First-principles data

C15H12Au2Cl6N4 (P-1)
functional: r2SCAN+rVV10
H 1s electron count per atom (filled states): 0.7
occupied H 1s band center relative to the valence band maximum: -5.90 eV
Cl 3p electron count per atom (filled states): 5.4
occupied Cl 3p band center relative to the valence band maximum: -2.03 eV

Y5MgAg6 intermetallic (Immm, No. 71)
functional: r2SCAN meta-GGA
Y 4d electron count per atom (filled states): 2.2
occupied Y 4d band center relative to the Fermi level: -1.91 eV
Ag 4d electron count per atom (filled states): 9.7
occupied Ag 4d band center relative to the Fermi level: -5.22 eV

BaNi2In8O15 (barium nickel indium oxide) (Cmc21, No. 36)
functional: r2SCAN+U
In 5p electron count per atom (filled states): 0.7
occupied In 5p band center relative to the valence band maximum: -3.14 eV
O 2p electron count per atom (filled states): 5.0
occupied O 2p band center relative to the valence band maximum: -2.17 eV

Ag2SnTeSe2 (Cmc21)
functional: r2SCAN+rVV10
Ag 4d electron count per atom (filled states): 9.8
occupied Ag 4d band center relative to the valence band maximum: -3.57 eV
Sn 5s electron count per atom (filled states): 1.3
occupied Sn 5s band center relative to the valence band maximum: -8.37 eV
Sn 5p electron count per atom (filled states): 2.1
Te 5s electron count per atom (filled states): 1.8